zinc-blende ZnSe (space group F-43m), B on Zn's site, charge +1 by hybrid DFT (HSE06) => on-site force constant of B (in any direction) 10.2 eV/Å²
rutile SnO₂, B_{Sn} defect, charge -1, B relaxed off the site, like an interstitial beside a vacancy by DFT (r2SCAN) => on-site force constant of B (softest direction) 13.4 eV/Å², on-site force constant of B (intermediate direction) 38.6 eV/Å², on-site force constant of B (stiffest direction) 38.8 eV/Å²
3C-SiC, Bᵢ defect, charge +3 by DFT (r2SCAN) => on-site force constant of B (in any direction) 11.6 eV/Å²
zinc-blende Ge₀.₅Si₀.₅, Bᵢ defect, ordered model, charge +1 by DFT (PBEsol) (remark: from a small supercell, whose images affect the defect strongly) => on-site force constant of B (softest direction) 6.0 eV/Å², on-site force constant of B (intermediate direction) 6.0 eV/Å², on-site force constant of B (stiffest direction) 15.1 eV/Å²